DFT (LDA) predicts that C2 Se2 Zn1 [Pc] has a calculated bandgap energy of 0.0 eV.
DFT-r2SCAN predicts that Ga3 N4 Y1 [Cm] has a calculated Eg (direct) of 2.069 eV.
DFT-PBE predicts that C1 Ge1 Pb1 Sn1 [Pmm2] has a bulk modulus B of 52 GPa.
DFT (LDA) predicts that Al3 Pt2 [P-3m1] has a V/N of 16 Å³/atom.
DFT-PBEsol predicts that C2 In1 Sc6 Zn1 [P4/mmm] (on the lattice of Lu6ZnInC2) has an electronic DOS in a window of about ±0.2 eV centered on the Fermi energy of 0.798 states/eV per atom.
revTPSS gives Al7 As2 P3 Sb2 [R3m] (-4.5% biaxial strain in the (0001) plane, other dimensions held) a calculated bandgap energy of 0.0 eV.
RPBE gives Ga4P3Sb [Amm2] (+1% uniaxial strain along [100]) a V/N of 24 Å³/atom.
DFT-r2SCAN predicts that Pb4S2SeTe [C2/m] has a V/N of 29 Å³/atom.
rev-vdW-DF2 predicts that hexagonal BN (+1.6% uniaxial strain along [1-100], other dimensions held) (remark: doubtful) has a direction-averaged hole mass mh (harmonic mean) of 0.967 m0.
MACE-MPA-0 (machine-learned potential) predicts that Au3 Ga1 Mg3 Sb1 [R3m] has a V/N of 21 Å³/atom.
DFT (LDA) gives O6 Se1 W1 [Fm-3m] an E_f of -1.2 eV/atom.
DFT-PBE predicts that Li2AlBZrO6 [R3m] has an electron effective mass m* of 0.57 m0.
PET-MAD-S 1.6 (machine-learned potential) predicts that Hf2 O8 Ti1 Zr1 [Pm] (-1.6% uniaxial strain along [010]) has an elastic strain energy of 1.933 meV/atom and a uniaxial stress (+ tensile, − compressive) of -3.439 GPa.
SCAN predicts that Al1 As5 Ga6 P2 [R3m] (+2% uniaxial strain along [0001]) has an electron effective mass m* of 0.07 m0.
DFT-r2SCAN predicts that Hf1 N2 O1 Zr1 [Cm] (+3% biaxial strain in the (010) plane) has an electron effective mass m* of 2.05 m0.
PET-MAD-S 1.6 (machine-learned potential) predicts that Mo1 S8 Sn3 [R-3m] has a VRH shear modulus G of 24.97 GPa, a VRH Young's modulus of 62.21 GPa, a stiffness matrix element C11 of 68.39 GPa, a stiffness matrix element C12 of 22.21 GPa, a stiffness matrix element C13 of 21.84 GPa and a stiffness matrix element C33 of 104.2 GPa.
MACE-MPA-0 (machine-learned potential) gives Ga1 Nb1 O6 Pb2 [P4/mmm] (+1% biaxial strain in the (100) plane, other dimensions held) an elastic strain energy of 2.933 meV/atom and a direction-averaged in-plane stress σip (positive for tension) of 3.461 GPa.
DFT-PBEsol predicts that O6 Pb2 Sn1 Ti1 [P4/mmm] has an E_f of -1.9 eV/atom.
DFT (LDA) gives a two-dimensional crystal of Cd1 Mo1 O6 Te1 (-1.5% uniaxial strain in its plane, at right angles to a shortest lattice vector) a calculated Eg (direct) of 3.080 eV.
DFT-PBEsol gives Ba4 O12 Sn1 Zr3 [P4/mmm] (-2% biaxial strain in the (001) plane) a wavenumber of the lowest-lying optical phonon at the Brillouin zone centre (negative if imaginary) of 63.47 cm⁻¹.
PET-MAD-S 1.6 (machine-learned potential) gives Al1 Ga4 N5 [R3m] a stiffness matrix element C44 of 98.71 GPa, a Poisson's ratio (Hill) of 0.252, a theoretical Vickers hardness (Hv, empirical model) of 17.34 GPa, a speed of sound (longitudinal, polycrystalline) of 7.876 km/s, a polycrystalline transverse sound velocity of 4.537 km/s and a Debye temperature from elastic constants of 670.6 K.
DFT-PBE predicts that Tl2ZnTiS4 [C2/m] (+4.5% shear strain between [100] and [010]) has an average nearest-neighbor distance ⟨dNN⟩ of 2.572 Å, a shortest Zn nearest-neighbour distance of 2.422 Å and a longest Zn–X distance (X = first-shell neighbor) of 2.474 Å.
DFT-HSE06 gives a two-dimensional crystal of Cl2 Co1 (+3.6% biaxial strain in its plane) an EA of 4.1 eV.
DFT-PBEsol predicts that Ge1 N4 Si2 [Pm] (+3% biaxial strain in the (001) plane) has a direction-averaged hole mass mh (harmonic mean) of 1.078 m0, an elastic strain energy of 24.10 meV/atom and a direction-averaged in-plane stress σip (positive for tension) of 11.43 GPa.